We ran transition-state theory on r2SCAN+rVV10 on a single Cu adatom at an A step (with a square microfacet), with Sn in every second site of its edge, of Cu(111) (remark: this method missed its lab check on barriers; the adatom is metastable, as it's lower once it enters or rearranges the surface; the added element's arrangement is assumed; the prefactor is assumed, and may be tenfold off; only a scale, as the barrier is under 3 kT) and found that its exchange rate per path for step descent at 400 °C is 1.1e+11 s⁻¹. We ran transition-state theory on PBEsol with r2SCAN+rVV10's prefactor on a single Mo adatom at an A step (with a square microfacet) of Ir(111) (remark: the same calculation in r2SCAN+rVV10 missed its lab check on barriers; the prefactor is assumed, and may be tenfold off) and found that its exchange rate per path for step descent at 25 °C is 19 s⁻¹, its exchange rate per path for step descent at 100 °C is 3500 s⁻¹, its exchange rate per path for step descent at 250 °C is 1.4e+06 s⁻¹ and its exchange rate per path for step descent at 400 °C is 3.7e+07 s⁻¹. When a single Rh adatom at an A-type step on Rh(111) with Sb in every other edge site is calculated with transition-state theory on PBEsol (remark: the same calculation in r2SCAN+rVV10 missed its lab check on barriers; the adatom is metastable, as it's lower once it enters or rearranges the surface; the added element's arrangement is assumed; the prefactor is assumed, and may be tenfold off; only a scale, as the barrier is under 3 kT), the exchange rate per path for step descent at 25 °C is 1.6e+12 s⁻¹, the exchange rate per path for step descent at 100 °C is 1.7e+12 s⁻¹, the exchange rate per path for step descent at 250 °C is 1.7e+12 s⁻¹ and the exchange rate per path for step descent at 400 °C is 1.7e+12 s⁻¹. When a single Ru adatom at a B step (with a triangular microfacet) of Ru(0001), with Mg in every third edge site is calculated with transition-state theory on r2SCAN+rVV10 with PBEsol's prefactor (remark: this method missed its lab check on barriers; the adatom is metastable, as it's lower once it enters or rearranges the surface; the program warned about an electronic state; functionals disagree on its spin; the slab's magnetism may be an artefact; the added element's arrangement is assumed; the prefactor is assumed, and may be tenfold off), the exchange rate per path for step descent at 25 °C is 1500 s⁻¹, the exchange rate per path for step descent at 100 °C is 110000 s⁻¹, the exchange rate per path for step descent at 250 °C is 1.6e+07 s⁻¹ and the exchange rate per path for step descent at 400 °C is 2.4e+08 s⁻¹. We ran transition-state theory on RPBE with r2SCAN+rVV10's prefactor on a single Cu atom adsorbed at a close-packed step of Mo(110) (remark: the same calculation in r2SCAN+rVV10 missed its lab check on barriers; the prefactor is assumed, and may be tenfold off) and found that its exchange rate per path for step descent at 25 °C is 4.8e-06 s⁻¹, its exchange rate per path for step descent at 100 °C is 0.015 s⁻¹, its exchange rate per path for step descent at 250 °C is 140 s⁻¹ and its exchange rate per path for step descent at 400 °C is 22000 s⁻¹.